With PBE0@PBE, we obtain for a 2D slab of trigonal ZrSSe (space group P-3m1) (2 monolayers) an electron affinity χ of 4.46 eV.
Calculations on Ag substituting for Cd in CsCdBr3 (space group P63/mmc) (1 in 6) with PBEsol yield a largest on-site spin moment of 0.272 Bohr magnetons.
Calculations on monoclinic Ba4I7Cl (space group Pm) with PET-OMAD-S (machine-learned potential) yield a transverse wave speed cT in a polycrystalline solid of 1.199 km s⁻¹ and a Debye characteristic temperature from elastic data of 118.2 K.
With PBEsol, we obtain for Ta-site Mo (site 2 of 2) in monoclinic TaNbN2 (space group Cm) (substituted fraction x = 1/8) a calculated maximum bandgap in the neighbourhood of the Fermi energy of 0.401 eV and a calculated HOMO-LUMO gap of 0.000 eV.
Calculations on the (11-20) facet of trigonal SrGaAl2Si (space group P-3m1) (d_slab = 6.3 Å) with PBE yield a surface energy σ of 0.73 J/m^2.
With PW91, we obtain for monoclinic Ga2Al2SbAs3 (space group Cm) (remark: doubtful: it includes the strain energy of another functional's geometry) an excess enthalpy over a mechanical mixture of Cm GaAlSb2 and Cm GaAlAs2 of 13.30 meV atom⁻¹.
Calculations on Pd substituting for Au in SrAuSi3 (space group I4mm) (1 in 5) with r²SCAN yield an a of 4.399 Å, a cell length c of 9.954 Å, a doped-site bond distance d_avg, averaged over the 5 nearest neighbours of 2.440 Å and a relative change in mean atomic volume of -0.905 %.
With PBEsol, we obtain for Ga3AlIn2N6 (space group P31m) a calculated bandgap energy of 1.23 eV.
With PBEsol, we obtain for Ge substituting for Bi (site 2 of 2) in Bi2FeAlO6 (space group R3) (1 in 8) (remark: not the ground state) a calculated maximum bandgap in the neighbourhood of the Fermi energy of 0.437 eV and a calculated HOMO-LUMO gap of 0.162 eV.
With PBE+D3(BJ), we obtain for a 2D slab of trigonal SiTe2 (space group P-3m1) (1L) a WF of 4.72 eV.
Calculations on the (0001) facet of 4H-Ge (H-passivated thin film, t = 13.4 Å) with PBE yield an ionization energy of 4.37 eV.
With PBE, we obtain for a (110) thin film of Al (ca. 10 Å thick, outermost aluminum exchanged for cobalt) a calculated bandgap energy of 0.00 eV.